| formula | space group | case | method | remark | result |
|---|---|---|---|---|---|
| Pt6SiGe3 | C2/m | +1.6% uniaxial strain along [100], other dimensions held | r2SCAN | - | density of states within about 0.2 eV of the Fermi level 0.361 states/eV per atom; energy relative to the unstrained cell 3.385 meV/atom; uniaxial stress, positive in tension 4.141 GPa |
| CuPd₂In | Fm-3m, cubic | - | OFR2 | - | density of states within about 0.2 eV of the Fermi level 0.401 states/eV per atom; mean Fermi velocity 8.143 10⁵ m/s |
| NbCdI4 | C2/m | on the lattice of VCdI4 | rVV10 | - | density of states within about 0.2 eV of the Fermi level 1.053 states/eV per atom |
| Lu2AlSi2 | Immm | - | r2SCAN+SOC | - | density of states within about 0.2 eV of the Fermi level 0.415 states/eV per atom |
| V6WSn | Pm-3 | - | HSE12 | - | density of states within about 0.2 eV of the Fermi level 0.500 states/eV per atom |
| HfZrIn | P4/nmm, tetragonal | (110) in-plane biaxial strain of -3.6% | PBEsol | - | density of states within about 0.2 eV of the Fermi level 0.833 states/eV per atom; energy relative to the unstrained cell 47.18 meV/atom; mean in-plane stress, positive in tension -10.20 GPa |
| V₆PtGa | Pm-3, cubic | - | PBEsol | doubtful | density of states within about 0.2 eV of the Fermi level 1.419 states/eV per atom |
| BaCu3In | I4mm | on the lattice of BaAg3In | HSE06 | - | density of states within about 0.2 eV of the Fermi level 0.347 states/eV per atom |
| TiMo2 | Cmcm | - | r2SCAN | - | density of states within about 0.2 eV of the Fermi level 0.835 states/eV per atom; Drude plasma energy (mean over directions) 5.747 eV; resistivity times mean free path, ρλ (mean over directions) 7.994 10⁻¹⁶ Ω m² |
| TiTaNi | Fmmm, orthorhombic | - | HSE06 | - | density of states within about 0.2 eV of the Fermi level 0.687 states/eV per atom |
| Ga2InN2Sb | Cm | - | PBEsol | - | density of states within about 0.2 eV of the Fermi level 0.249 states/eV per atom |
| Ba2P | I4/mmm | - | HSE06 | - | density of states within about 0.2 eV of the Fermi level 0.388 states/eV per atom; shear modulus (Hill average) 16.44 GPa; Young's modulus (Hill average) 41.00 GPa; elastic constant C11 47.85 GPa; elastic constant C12 3.67 GPa; elastic constant C13 19.37 GPa |